First-principles data

Q: What does hybrid DFT (HSE06) give for orthorhombic NaAcPb2SeS3 (Imm2, #44)?
A: The enthalpy of formation is -1.3 eV per atom.

Q: What does DFT (PBEsol) give for LaCo2As2 (I4/mmm)?
A: The enthalpy of formation is -0.8 eV per atom.

Task: estimate the DFT (PBEsol) result for hexagonal NbVNi6 (P-6m2, #187).
Answer: enthalpy of formation -0.3 eV per atom

Task: estimate the DFT (r2SCAN) result for monoclinic Mg3ZnO4 (Cm, #8).
Answer: enthalpy of formation -2.6 eV per atom

Task: estimate the DFT (r2SCAN) result for Ba2Zn3HgAl2Ge2 (C2).
Answer: enthalpy of formation -0.4 eV per atom

Task: estimate the DFT (PBEsol) result for monoclinic MgHgPb2S2Se2 (P2/m, #10).
Answer: enthalpy of formation -0.6 eV per atom

Task: estimate the DFT (PBEsol) result for tetragonal Zr3Ni4As2Sb2 (I-42m, #121).
Answer: enthalpy of formation -0.7 eV per atom

Q: What does DFT (PBEsol) give for trigonal Cs2PtF6 (P-3m1, #164)?
A: The enthalpy of formation is -2.2 eV per atom.